Computed values

[TM] SnAl2GaLa2 (P-6m2): E_form = -0.65 eV/atom
[MACE-MPA-0+D3(BJ) (machine-learned potential)] LaLiS2 (R-3m): E_form = -1.96 eV/atom
[MACE-MPA-0 (machine-learned potential)] MoSi3C4 (Fmm2), ordered, space group Amm2: E_form = 0.14 eV/atom
[DFT (PBEsol)] Al2Sc3Y3N8 (R3m): E_form = -1.66 eV/atom
[SevenNet-0 (machine-learned potential)] Al2Ti6C (Fm-3m): E_form = -0.53 eV/atom
[HSE06 hybrid DFT] Ta3Hf2Cr3C8 (P2/m) (remark: doubtful: it includes the strain energy of another functional's geometry): E_form = -0.44 eV/atom
[r2SCAN meta-GGA] BeFeSi (I4mm): E_form = -0.26 eV/atom
[mBEEF] Al4AgPtSc2 (Amm2) (remark: doubtful: it includes the strain energy of another functional's geometry): E_form = -0.79 eV/atom
[DFT-LDA] ZrRbBr3 (P63/mmc): E_form = -1.78 eV/atom
[DFT-LDA] ScSi2 (Fm-3m): E_form = 0.01 eV/atom
[HSE06 hybrid DFT] Al6Ni4CoIr (I4mm): E_form = -0.72 eV/atom
[r2SCAN meta-GGA] Al4CuCo3 (P4/mmm): E_form = -0.49 eV/atom
[MS2] Zn4RuLa (F-43m): E_form = -0.18 eV/atom
[PET-MAD-S 1.6 (machine-learned potential)] Mg3Sr3SeTeS4 (C2): E_form = -1.88 eV/atom
[r2SCAN meta-GGA] CdMgSTe (Amm2) (remark: doubtful: it relaxed to a cell whose proportions differ from the given one's by over 8%): E_form = -0.84 eV/atom
[r2SCAN meta-GGA] AlIn2N2As (P3m1): E_form = -0.29 eV/atom
[rVV10] Ru4Pt2NiAl7 (C2/m) (remark: doubtful: it includes the strain energy of another functional's geometry): E_form = -0.78 eV/atom
[SOGGA] AgNi4 (I4/m): E_form = 0.18 eV/atom
[HSE06 hybrid DFT] Zn2Rh3Y3Mg (Amm2) (remark: doubtful: it includes the strain energy of another functional's geometry): E_form = -0.82 eV/atom
[vdW-DF-C09] BaFeN3 (Pmc21) (remark: doubtful: it includes the strain energy of another functional's geometry): E_form = -0.73 eV/atom
[DFT-LDA] Na2CsP (R3m) (remark: doubtful: it includes the strain energy of another functional's geometry): E_form = -0.30 eV/atom
[HSE06 hybrid DFT] Zn5HgS5Se (P3m1): E_form = -0.79 eV/atom
[DFT-LDA] CsSbF4 (C2) (remark: doubtful: it includes the strain energy of another functional's geometry): E_form = -2.72 eV/atom
[SOGGA] α-V2Zn2O7 (remark: doubtful: it includes the strain energy of another functional's geometry): E_form = -2.03 eV/atom
[DFT (PBEsol)] Ca3MgZn2N2Sb2 (Pm): E_form = -0.68 eV/atom
[SevenNet-l3i5 (machine-learned potential)] Y2SrCl8 (P4/mmm): E_form = -2.29 eV/atom
[HSE06 hybrid DFT] Ru4ZrTi3 (C2/m) (remark: doubtful: it includes the strain energy of another functional's geometry): E_form = -0.94 eV/atom
[r2SCAN meta-GGA] CoTi3Sn3SeS (P-6): E_form = -0.24 eV/atom
[DFT (PBEsol)] Mo3Ta4 (R3m): E_form = -0.11 eV/atom
[r2SCAN meta-GGA] RhHfP (Pnma): E_form = -1.32 eV/atom
[r2SCAN meta-GGA] FrRbK2Cl4 (P2/m): E_form = -2.18 eV/atom
[DFT (PBEsol)] MoTi4CN2 (P-6m2): E_form = -1.14 eV/atom